Computed values

r2SCAN+rVV10 run on cotunnite-type EuCl2 finished: rms displacement along one axis at 0 K (Eu) = 0.041 Å, rms displacement along one axis at 0 K (Cl) = 0.059 Å
r2SCAN meta-GGA run on Zr3Ni4Bi4 (space group I-42m) finished: vibrational free energy (50 K) = 28 meV/atom, vibrational free energy (100 K) = 23 meV/atom, vibrational free energy (200 K) = 3 meV/atom, vibrational free energy (298 K) = -29 meV/atom, vibrational free energy (600 K) = -170 meV/atom, vibrational free energy (1000 K) = -416 meV/atom
r2SCAN meta-GGA run on 2H-CuScO2 (space group P63/mmc) finished: static dielectric constant = 12.5
r2SCAN+U run on HoVO3 (space group Pnma), at 600 K finished: cubic forces at classical thermal displacements percent of harmonic = 21, four phonon percent of heat carrying phonons scattering = 11, tunnelling percent of conductivity = 19
r2SCAN meta-GGA run on CaSnO3 (space group Cmcm), for T = 600 K finished: frequency below which heat is carried (50%) = 105 cm-1, frequency below which heat is carried (90%) = 299 cm-1
r2SCAN meta-GGA run on CsCdPO4 (space group P21) finished: electron Frohlich coupling = 3.51, electron polaron binding = 130 meV, electron polaron mass = 1.1 m_e, hole Frohlich coupling = 13.3, mean longitudinal polar phonon = 35 meV
r2SCAN meta-GGA run on wurtzite-stannite Cu2CdSiSe4, for T = 300 K finished: median free path (heat carriers) = 140 nm, median speed (heat carriers) = 1.9 km/s, median lifetime (heat carriers) = 59 ps
r2SCAN+rVV10 run on KBa4Sb3O (space group I4/mcm), for T = 600 K finished: cubic forces at classical thermal displacements percent of harmonic = 30, four phonon percent of heat carrying phonons scattering = 21, tunnelling percent of conductivity = 20
r2SCAN meta-GGA run on CeCrS3 (space group Pnma), for T = 600 K finished: lattice thermal conductivity = 2.3 W/(m K), isotopically pure lattice thermal conductivity = 2.3 W/(m K), lattice thermal conductivity in 100 nm grains = 1.9 W/(m K), lattice thermal diffusivity = 1.1 mm²/s, isochoric heat capacity = 2.08 MJ/(m³ K), heat capacity weighted anharmonic linewidth percent of frequency = 2.4
HSE06 + spin-orbit coupling run on Nb2Co2InSb (space group I-42d), electrons as charge carriers finished: Seebeck coefficient at 600 K (doping 1e+18 per cm³) = -670 μV/K, Seebeck coefficient at 600 K (doping 1e+19 per cm³) = -473 μV/K, Seebeck coefficient at 600 K (doping 1e+20 per cm³) = -280 μV/K, Seebeck coefficient at 600 K (doping 1e+21 per cm³) = -112 μV/K
r2SCAN+rVV10 run on Rb3Sc3ThTe8 (space group R-3m) finished: energy above hull = 7 meV/atom, cohesive energy = 4.23 eV/atom, density = 5.00 g/cm³, formation energy with spin-orbit coupling = -1.455 eV/atom
r2SCAN+rVV10 run on SiS (space group Cmc21) (remark: without LO-TO splitting) finished: highest zone-center phonon = 596 cm⁻¹
r2SCAN+U run on Ca2NiTeO6 (space group P21/c), for T = 600 K finished: frequency below which heat is carried (50%) = 78 cm-1, frequency below which heat is carried (90%) = 200 cm-1
r2SCAN+rVV10 run on KOH·4H2O (space group P21/c) finished: isochoric specific heat at 298 K = 1.39 J/(g K)
r2SCAN+rVV10 and PBEsol+U run on MnInAlTe4 (space group I-4) (remark: signs depend on the cell's orientation) finished: piezoelectric stress coefficient (e14) = -0.08 C/m², piezoelectric stress coefficient (e15) = 0.02 C/m², piezoelectric stress coefficient (e31) = 0.03 C/m², piezoelectric stress coefficient (e36) = -0.11 C/m²
r2SCAN meta-GGA run on BaGa4 (space group I4/mmm) finished: plasma energy (a) = 5.2 eV, plasma energy (c) = 3.6 eV